First-principles data

At the r²SCAN level, monoclinic LaPdZn11 in C2/m shows a plasma frequency of 4.79 eV, a rms Fermi velocity of 6.45 ×10⁵ m/s, a resistivity times mean free path of 15.2 ×10⁻¹⁶ Ω m², a lowest plasma frequency of 4.16 eV, a highest plasma frequency of 5.56 eV and a resistivity times mean free path along best axis of 12.6 ×10⁻¹⁶ Ω m².

At the r²SCAN level, Ca2Cu2Sn3 in C2/m shows a plasma frequency of 4.75 eV, a rms Fermi velocity of 6.40 ×10⁵ m/s, a resistivity times mean free path of 15.3 ×10⁻¹⁶ Ω m², a lowest plasma frequency of 4.07 eV, a highest plasma frequency of 5.21 eV and a resistivity times mean free path along best axis of 12.3 ×10⁻¹⁶ Ω m².

According to r²SCAN, monoclinic Hf4SnSb7 in Pm has a plasma frequency of 2.40 eV, a rms Fermi velocity of 4.39 ×10⁵ m/s, a resistivity times mean free path of 40.0 ×10⁻¹⁶ Ω m², a lowest plasma frequency of 0.98 eV, a highest plasma frequency of 3.17 eV and a resistivity times mean free path along best axis of 24.3 ×10⁻¹⁶ Ω m².

At the r2SCAN+rVV10 level, orthorhombic YB in Cmcm shows a plasma frequency of 4.52 eV, a rms Fermi velocity of 4.87 ×10⁵ m/s, a resistivity times mean free path of 12.3 ×10⁻¹⁶ Ω m², a lowest plasma frequency of 3.60 eV, a highest plasma frequency of 5.72 eV and a resistivity times mean free path along best axis of 8.16 ×10⁻¹⁶ Ω m².